{"formula": "Pb7 S1 Te6", "sg": "C2/m", "xc": "HSE06", "computed widest gap near the Fermi level [eV]": 1.051, "computed gap between filled and empty levels [eV]": 1.051}
{"formula": "Ca-Zn-Al compound Ca2Zn3Al", "sg": "Cm", "xc": "SOGGA", "remark": "doubtful: it includes the strain energy of another functional's geometry", "formation energy [eV/atom]": -0.25}
{"formula": "HfPd2P2", "sg": "P-3m1", "case": "(11-20) surface, 7.8 Å film", "xc": "r²SCAN-L", "surface energy [J/m2]": 1.10}
{"formula": "W-Co-Ni compound WCoNi2", "sg": "I4/mmm", "case": "(100) slab, 3.5 Å film", "xc": "r2SCAN", "remark": "doubtful: the cells may be in different spin or electronic states, so their differences needn't come from the stated change", "surface energy [J/m2]": 3.03}
{"formula": "CaPt3Cu2", "sg": "P6/mmm", "case": "neutral Ca interstitial, 36-atom cell", "xc": "r²SCAN+D3(BJ)", "density of states within about 0.4 eV of the Fermi level [states/eV per atom]": 0.495}
{"formula": "cadmium zinc sulfide (CdZnS2)", "sg": "F-43m", "xc": "r2SCAN", "computed widest gap near the Fermi level [eV]": 1.877, "computed gap between filled and empty levels [eV]": 1.877}
{"formula": "Cs4H2FBr", "sg": "Pmmm", "xc": "HSE06", "formation energy [eV/atom]": -1.23}
{"formula": "tantalum tin platinum selenide (TaSn2PtSe8)", "sg": "Pm", "case": "sheet, 2 layers", "xc": "HISS+SOC", "computed band gap [eV]": 0.00}
{"formula": "zinc-blende AlP", "sg": "F-43m", "xc": "LDA", "computed widest gap near the Fermi level [eV]": 1.463, "computed gap between filled and empty levels [eV]": 1.463, "experiment": "band gap = 2.52 eV"}
{"formula": "La1 S1 Se1 Y1", "sg": "R3m", "case": "(11-20) slab, 12.1 Å film", "xc": "LDA", "work function [eV]": 2.83}
{"formula": "Ru-Cu-Al compound Ru3CuAl6", "sg": "C2", "case": "point defect Fe(Cu), 1 in 4", "xc": "r2SCAN", "substitution energy [eV]": -0.26}
{"formula": "S2 Sb1", "sg": "C2/m", "case": "sheet, 4 layers", "xc": "TM", "computed band gap [eV]": 1.14}